Calculated properties

With DFT-r2SCAN, we obtain for Sc8Sn2Te in C2/m an occupation n_3d per Sc atom of 1.9, a DOS-weighted average of E − EF over occupied Sc 3d states of -1.15 eV, an occupation n_5s per Sn atom of 1.5, a DOS-weighted average of E − EF over occupied Sn 5s states of -7.84 eV, an occupation n_5p per Sn atom of 3.4 and a DOS-weighted average of E − EF over occupied Sn 5p states of -2.49 eV.

Calculations on Y3Rh7P4 in C2/m with DFT-r2SCAN yield a volume-normalised absorption cross-section of a small spherical particle in water over 400–700 nm of 15 μm²/μm³ and a volume-normalised absorption cross-section of a small spherical particle in water over 700–1350 nm of 4.8 μm²/μm³.

Calculations on Y4Ag3Al in Pmm2 with DFT-r2SCAN yield a worst-axis resistivity scaling figure of merit ρ0 × λ of 35.8 ×10⁻¹⁶ Ω m² and a transport spin polarisation of 10 %.

With r²SCAN+rVV10, we obtain for Ca4BiSbS in I4mm a minimum calcium–sulfur bond distance d_min of 2.57 Å, a minimum calcium–antimony bond distance d_min of 3.12 Å and a minimum calcium–bismuth bond distance d_min of 3.13 Å.

With r²SCAN+U, we obtain for ScCrTeO6 in P-31c a Vzz(Sc) of -0.48 ×10²¹ V/m², a η of the EFG at Sc of 0.01, a Sc quadrupolar coupling magnitude of 2.57 MHz, a maximum scandium nuclear quadrupole resonance (NQR) frequency of 0.550 MHz, a Vzz(Cr) of 0.78 ×10²¹ V/m² and a η of the EFG at Cr of 0.01.

With DFT-r2SCAN, we obtain for SrZnF6 in P-1 a depth of the opposite-spin VBM below the overall VBM of 0.23 eV and a conduction band edge splitting ΔEc between spin channels of 6.18 eV.

With DFT-r2SCAN, we obtain for BaCuIn2Sn in I4mm a bare plasma frequency ωpl of 4.42 eV, an rms Fermi velocity ⟨v_F²⟩^(1/2) of 7.43 ×10⁵ m/s, a ρλ of 20.1 ×10⁻¹⁶ Ω m², a minimum plasma frequency of 3.23 eV, a largest principal value of ωp of 4.91 eV and a ρλ product along the best axis of 17.2 ×10⁻¹⁶ Ω m².

With GW (G₀W₀@HSE06), we obtain for Ag2HgSnS4 in I-42m a spectral weight of the quasiparticle peak at the VBM of 0.76 and a QP renormalization factor Z_CBM of 0.80.

Calculations on RbLi4Zn3F12 in Im-3 with DFT-r2SCAN yield a site-projected magnetic moment of Zn of 0.11 μ_B and a site-projected magnetic moment of F of 0.06 μ_B.

With DFT-r2SCAN, we obtain for Ca4Cu2Zn3 in C2/m a 11 component of the elastic stiffness tensor in Voigt notation of 48.3 GPa, a 12 component of the elastic stiffness tensor in Voigt notation of 35.8 GPa, a 13 component of the elastic stiffness tensor in Voigt notation of 26.0 GPa, a 22 component of the elastic stiffness tensor in Voigt notation of 72.1 GPa, a 23 component of the elastic stiffness tensor in Voigt notation of 23.2 GPa and a 33 component of the elastic stiffness tensor in Voigt notation of 58.5 GPa.

With DFT-r2SCAN, we obtain for KCa7Si3O12F3 in P31c an E_f of -3.40 eV atom⁻¹.

Calculations on La2Au4GaSn3 in P-4m2 with DFT-r2SCAN yield a D(EF) with spin-orbit interaction of 0.36 per eV per atom.

With DFT-r2SCAN, we obtain for Pd4Cu3Au2 in C2/m a density of states at the Fermi level of 0.48 per eV per atom.

Calculations on Ti4CrAl3 in P4/mmm with DFT-r2SCAN yield a density of states at the Fermi level of 0.62 per eV per atom.

With r²SCAN+U, we obtain for Ag3CrF7 in Cm a 46 component of the elastic stiffness tensor in Voigt notation of 0.6 GPa.

Calculations on Hf2NiAu3Al2 in P3m1 with DFT-r2SCAN yield a PDOS(EF) of hafnium 5d orbitals per eV per atom of Hf of 0.72, a PDOS(EF) of nickel 3d orbitals per eV per atom of Ni of 0.50, a PDOS(EF) of gold 5d orbitals per eV per atom of Au of 0.11 and a PDOS(EF) of aluminum 3p orbitals per eV per atom of Al of 0.31.

Calculations on Ba5Ag in P4/mmm with DFT-r2SCAN yield a minimum barium–silver bond distance d_min of 3.57 Å and a dNN(Ba–Ba) of 3.85 Å.

With r²SCAN+U, we obtain for β-MnO2 in P4_2/mnm an average QTAIM charge of Mn of 2.07 e and an average QTAIM charge of O of -1.03 e.

With DFT-r2SCAN, we obtain for Ta4Ni5Sn5 in I-4 a Vzz(Ta) of 4.48 ×10²¹ V/m², a η of the EFG at Ta of 0.69, a Ta quadrupolar coupling magnitude of 344 MHz and a maximum tantalum nuclear quadrupole resonance (NQR) frequency of 69.9 MHz.

Calculations on Cu2TiS3 in C2/m with DFT-r2SCAN yield a ratio of bulk modulus to shear modulus of 2.16, a P-wave velocity VP of 4.92 km/s, a shear wave velocity of 2.63 km/s, a Debye velocity of 2.94 km/s, a characteristic Debye temperature Θ of 339 K and a minimum lattice thermal conductivity κ_min of 0.85 W/(m·K).

Calculations on Rb3PaU3Te8 in R-3m with r²SCAN+rVV10 yield an average QTAIM charge of Rb of 0.79 e, an average QTAIM charge of Pa of 1.91 e, an average QTAIM charge of U of 1.72 e and an average QTAIM charge of Te of -1.18 e.

With DFT-r2SCAN, we obtain for Al(IO3)3 in P6_3 a hole effective mass in the ab plane of 24 m₀ and a c-axis hole mass mh,c of 4.8 m₀.

Calculations on Zr4Rh7Sn6 in Im-3m with DFT-r2SCAN yield a D(EF) with spin-orbit interaction of 0.43 per eV per atom.

With DFT-r2SCAN, we obtain for Ir2InGa2 in P4/mbm a D(EF) with spin-orbit interaction of 0.28 per eV per atom.